DFT results

Crystal & Symmetry & Functional & Bulk modulus [GPa] \\
\hline
Ag2 Cd1 S2 Se2 Si1 & #42 & PET-OMAD-S (machine-learned potential) & 60 \\